At the OFR2 level, Ru2VSi (Fm-3m) shows a spin magnetic moment of V of 0.84 Bohr magnetons.
At the r2SCAN0 level, cadmium chromium selenide spinel shows a spin magnetic moment of Cr of 3.06 Bohr magnetons.